Computed values

DFT-r2SCAN predicts that the cesium arsenide Cs3As (space group No. 63) has a magnetic moment of 0.0 μB/atom.
r²SCAN+U+rVV10 predicts that the potassium copper iron chloride K2CuFeCl6 (space group No. 83) has a density of 3.00 g/cm³, an energy above competing phases of 16 meV/atom and a states at Fermi level of 0.07 per eV per atom.
r²SCAN+U predicts that Cu3MnO4 (space group P42/mmc) has a formation energy of -1.1 eV/atom.
DFT-r2SCAN gives GaGe3O6 (space group No. 31) a volume of 11 Å³/atom.